DFT results

Ba2Gd2Co6B6Br in I4/mmm
functional: DFT (r2SCAN)
remark: the magnetic order is undecided
largest site-resolved magnetic moment: 7.05 μ_B
magnetic polarization J: 0.00 T
magnitude of the spin polarization at the Fermi level: 0.00 %
energy gain of the FM state over the most stable alternative spin configuration: 0.0 meV per magnetic atom

Ba8Sr7Eu(O2)16 in #1
functional: DFT (r2SCAN)
remark: the magnetic order is undecided
largest site-resolved magnetic moment: 6.68 μ_B
magnetic polarization J: 0.11 T
energy gain of the FM state over the most stable alternative spin configuration: 0.0 meV per magnetic atom